rhombohedral Na3Rh3SnO8 in R-3m, no. 166 by r2SCAN → electron mass m* in the basal (ab) plane 0.76 m₀, electron m* (∥ c) 1.4 m₀
triclinic BaIr2F12 in P-1, no. 2 by r²SCAN+rVV10 → m_e* (19° from [1−10]) 40 m₀
hexagonal Li3As in P63/mmc, no. 194 by r2SCAN → electron mass m* in the basal (ab) plane 0.36 m₀, electron m* (∥ c) 0.24 m₀
monoclinic Cs3Tl2InCl6 in C2/m, no. 12 by r²SCAN+rVV10 → m_e* along a 0.48 m₀, electron effective mass along b 0.48 m₀, out-of-plane (⊥ ab) electron effective mass m* 0.63 m₀
rhombohedral InHf3F15 in R-3c, no. 167 by r2SCAN → electron mass m* in the basal (ab) plane 2.7 m₀, electron m* (∥ c) 1.5 m₀
monoclinic CsRbSnSe3 in C2/m, no. 12 by r²SCAN+rVV10 → electron effective mass along b 0.79 m₀, m_e* (19° from [101]) 1.2 m₀, m_e* (3° from [10−1]) 2.2 m₀
monoclinic NH4BeF3 in P21/c, no. 14 by r²SCAN+rVV10 → effective electron mass at 11° to the ab-plane normal 0.57 m₀, electron mass 11° off the a-axis 0.63 m₀, electron effective mass along b 0.65 m₀
monoclinic CsKVCl6 in Cm, no. 8 by r²SCAN+U+rVV10 → electron effective mass along b 1.6 m₀, electron m* (∥ c) 6.7 m₀, m_e* along a 18 m₀
Mg2(AsO4)F in Cc by r2SCAN → effective electron mass at 13° to the ab-plane normal 0.44 m₀, electron effective mass along b 0.48 m₀, electron mass 13° off the a-axis 0.49 m₀
orthorhombic CaCu2O4 in Pmna, no. 53 by r2SCAN → m_e* along a 0.75 m₀, electron m* (∥ c) 2.2 m₀, electron effective mass along b 27 m₀
Mg3BeAl8O16 in P63mc by r2SCAN → electron mass m* in the basal (ab) plane 0.40 m₀, electron m* (∥ c) 0.43 m₀
triclinic CuC4N10H10Br2 in P-1, no. 2 by r²SCAN+rVV10 → m_e* (7° from [1−10]) 11 m₀, m_e* at 7° from c 20 m₀